CoP₂RuZr in No. 119 | MS1 | formation energy per atom: -0.82 eV per atom
Al₅As₃N₂ in No. 119 | r2SCAN (remark: without LO-TO splitting) | top zone-centre optical mode: 580 1/cm
CaGaSc in No. 129 | HSE06 | formation energy per atom: -0.44 eV per atom
NbTiMo2 in F-43m | PBEsol | Debye temperature from elastic constants: 347.9 K
F₆MnSr in No. 166 | vdW-DF-C09 | net magnetization: 0.38 Bohr magnetons per atom
Ir₂Ni in No. 164 | HISS | net magnetization: 0.37 Bohr magnetons per atom
Lu₄N₃ in No. 139 | vdW-DF2 | cell volume per atom: 16.4 Å^3/atom
Cs₂K₃NaRb₂S₄ in No. 42 | r2SCAN (remark: without LO-TO splitting) | top zone-centre optical mode: 194 1/cm
Cr₂O₆Sr₃ in No. 139 | BEEF-vdW | maximum local spin moment: 2.685 μB
Ba2VO4 in I4/mmm, +1% biaxial strain in the (100) plane | r2SCAN | frequency of the lowest Γ-point optical mode (negative values denote imaginary frequencies): -140.0 1/cm
AsBiLu₂ in No. 166 | PBEsol | frequency of the lowest Γ-point optical mode (negative values denote imaginary frequencies): 87.43 1/cm
CaMgO₂ in No. 160, at 4 GPa | CAM-B3LYP | calculated band gap: 7.95 eV
LiPSr in No. 187 | CHGNet 0.3.0 (machine-learned potential) (remark: without LO-TO splitting) | top zone-centre optical mode: 334 1/cm
Ag2ZnSiS4 in Pc, +1.5% biaxial strain in the (010) plane | r2SCAN | frequency of the lowest Γ-point optical mode (negative values denote imaginary frequencies): 32.47 1/cm | average high-frequency dielectric constant: 5.786 | long-wavelength refractive index n_∞ averaged over polarisation directions: 2.405
HIOZr in No. 166, at 8 GPa | PET-OMAD-S+D3(BJ) (machine-learned potential) | frequency of the lowest Γ-point optical mode (negative values denote imaginary frequencies): 72.29 1/cm
Li2Cu2TiS4 in I-42m | r2SCAN | average electron effective mass: 1.83 mₑ